Computed values

Y2Mo2O7 (Fd-3m) (+0.8% uniaxial strain along [001]) was studied in DFT-r2SCAN, where its total magnetic moment per atom equals 0.36 Bohr magnetons per atom.

Within SCAN, cubic perovskite CaVO₃ is found to have a total magnetic moment per atom of 0.20 Bohr magnetons per atom.

Mg₆MnAs₂ (P6̄2m, No. 189) (+1.5% strain along the [0001] axis, no transverse cell relaxation) was studied in TM, where its total magnetic moment per atom equals 0.43 Bohr magnetons per atom.

Within DFT-PBEsol, Cu4As6N12O (I-43m) (at 9 GPa) is found to have a total magnetic moment per atom of 0.04 Bohr magnetons per atom.

Within MS-PBEl, Co₂Ir (I4/mcm, No. 140) is found to have a total magnetic moment per atom of 1.37 Bohr magnetons per atom.

CdLa2MnO6 (R-3) was studied in B3LYP, where its total magnetic moment per atom equals 0.30 Bohr magnetons per atom.

Fe₅Pt₄Pd (Pmmm, No. 47) was studied in PBEsol+SOC, where its total magnetic moment per atom equals 1.59 Bohr magnetons per atom.

Ca₄Co₃Ir₃Pb₂ (R3̄m, No. 166) was studied in DFT-r2SCAN, where its total magnetic moment per atom equals 0.38 Bohr magnetons per atom.